With r2SCAN, we obtain for Hf2KO6Sc [Amm2, No. 38] (at 5 GPa) a hole effective mass (harmonic mean over directions) of 1.726 m0.
Calculations on antifluorite potassium telluride with r2SCAN (remark: doubtful) yield a hole effective mass (harmonic mean over directions) of 2.843 m0.
Calculations on ordered Ta1.5Nb0.5O5 [Pm, No. 6] with PBE (remark: doubtful: the differences between the cells may be largely numerical noise or rounding) yield a hole effective mass (harmonic mean over directions) of 2.142 m0.
Calculations on ordered Hf0.5Zr0.5Se2 [P4/nbm, No. 125] with LDA (remark: doubtful: the gap is so narrow that the bands may be inverted) yield a hole effective mass (harmonic mean over directions) of 0.157 m0.
Calculations on lithium gallate [P4/mmm, No. 123] with LDA yield a hole effective mass (harmonic mean over directions) of 1.125 m0.
Calculations on Li3SSbTe3 [R3m, No. 160] with PBE yield a hole effective mass (harmonic mean over directions) of 1.002 m0, a shear modulus (VRH average) of 3.62 GPa, a Hill Young's modulus E_H of 9.01 GPa, a C11 of 9.83 GPa and a C12 of 2.98 GPa.
With PBEsol+D3(BJ), we obtain for ordered ZnIn0.5Al1.5O4 [Cm, No. 8] (+2% uniaxial strain along [100]) (remark: doubtful) a hole effective mass (harmonic mean over directions) of 2.132 m0.
Calculations on N2ZnZr [Ima2, No. 46] with PBE yield a hole effective mass (harmonic mean over directions) of 0.779 m0.
Calculations on GaN4Sc2Y [I-4m2, No. 119] with PBEsol yield a hole effective mass (harmonic mean over directions) of 0.292 m0.
Calculations on KAgO [I4/mmm] with LDA yield a hole effective mass (harmonic mean over directions) of 2.535 m0.
Calculations on ordered Hg0.5Zn0.5S [Cm, No. 8] (+3% uniaxial strain along [010]) with SCAN yield a hole effective mass (harmonic mean over directions) of 0.287 m0.
With rSCAN, we obtain for ordered Cd0.5Zn0.5Al2O4 [F-43m, No. 216] (remark: doubtful) a hole effective mass (harmonic mean over directions) of 0.942 m0.
With PBEsol, we obtain for AlIn2O6Sc [R3, No. 146] (+2.4% biaxial strain in the (10-10) plane) (remark: doubtful) a hole effective mass (harmonic mean over directions) of 2.663 m0.
Calculations on ordered Sn0.25Ge0.75Se [Pm, No. 6] (-3.6% uniaxial strain along [010]) with GLLB-SC yield a hole effective mass (harmonic mean over directions) of 0.367 m0.
Calculations on ordered Ga0.75Al0.25P0.875As0.125 [P3m1, No. 156] (+0.75% biaxial strain in the (0001) plane) with PBEsol yield a hole effective mass (harmonic mean over directions) of 0.313 m0, an E_strained − E_unstrained of 1.256 meV per atom and an average in-plane stress (tensile positive) of 1.414 GPa.
Calculations on zinc oxide [P6_3mc, No. 186] with PBE yield a hole effective mass (harmonic mean over directions) of 0.369 m0. In the lab, ZnO (wurtzite, P63mc) shows a hole mass of 0.59 m_e (single value).
With GLLB-SC, we obtain for ordered Hf0.25Ti0.75O2 [P2, No. 3] a hole effective mass (harmonic mean over directions) of 1.690 m0.
Calculations on AlGa2In3P6 [P3m1, No. 156] with PBEsol yield a hole effective mass (harmonic mean over directions) of 0.253 m0, a shear modulus (VRH average) of 38.13 GPa, a Hill Young's modulus E_H of 97.64 GPa, a C11 of 127.5 GPa and a C12 of 50.37 GPa.
Calculations on CaLa2O6Ti [P2_1/c, No. 14] with PBE (remark: doubtful) yield a hole effective mass (harmonic mean over directions) of 3.156 m0.
Calculations on Hf2O8ScTa [I-4, No. 82] (+2% biaxial strain in the (001) plane) with rSCAN (remark: doubtful) yield a hole effective mass (harmonic mean over directions) of 1.648 m0.
Calculations on cubic indium germanate (+1% biaxial strain in the (110) plane) with PBE (remark: doubtful) yield a hole effective mass (harmonic mean over directions) of 1.853 m0.
Calculations on ordered InGa0.5Al0.5O3 [Cm, No. 8] with LDA (remark: doubtful) yield a hole effective mass (harmonic mean over directions) of 3.412 m0.
With r2SCAN+rVV10, we obtain for Al3B5N8 [Amm2, No. 38] (at 4 GPa) (remark: doubtful) a hole effective mass (harmonic mean over directions) of 1.074 m0.
With rev-vdW-DF2, we obtain for Ba2BiO6Ta [Pmm2, No. 25] (on the lattice of Pb2BiTaO6) (remark: doubtful) a hole effective mass (harmonic mean over directions) of 1.164 m0.
Calculations on AlGa2In3N6 [Cm, No. 8] with PBEsol yield a hole effective mass (harmonic mean over directions) of 0.274 m0.
Calculations on BaSrTi2O6 [Fm-3m] (+2.25% shear strain between [001] and [110]) with PBE yield a hole effective mass (harmonic mean over directions) of 1.163 m0, an E_strained − E_unstrained of 2.313 meV per atom and a shearing stress of 2.604 GPa.
Calculations on BrLaS4Sc2 [P4/mmm, No. 123] (+4.5% shear strain between [001] and [100]) with r2SCAN yield a hole effective mass (harmonic mean over directions) of 0.624 m0, an E_strained − E_unstrained of 1.442 meV per atom and a shearing stress of 0.351 GPa.
With PBE, we obtain for h-boron nitride [P6_3/mmc, No. 194] (+1% biaxial strain in the (0001) plane) (remark: doubtful) a hole effective mass (harmonic mean over directions) of 0.917 m0.
With PBE, we obtain for AlNbO4 [Cmmm] (+2% biaxial strain in the (001) plane) a hole effective mass (harmonic mean over directions) of 1.843 m0, an E_strained − E_unstrained of 9.368 meV per atom and an average in-plane stress (tensile positive) of 7.199 GPa.
Calculations on Cs2I6LiSb [Fm-3m, No. 225] (+0.75% biaxial strain in the (001) plane) with r2SCAN (remark: doubtful) yield a hole effective mass (harmonic mean over directions) of 0.931 m0.
Calculations on SnGe5N8 [R-3m] (-2.4% biaxial strain in the (11-20) plane, other dimensions held) with PBEsol (remark: doubtful) yield a hole effective mass (harmonic mean over directions) of 1.084 m0.
Calculations on SnMgO2 [P21/m] (-0.5% biaxial strain in the (001) plane) with PBE+D3(BJ) yield a hole effective mass (harmonic mean over directions) of 1.292 m0, an E_strained − E_unstrained of 0.131 meV per atom and an average in-plane stress (tensile positive) of -0.262 GPa.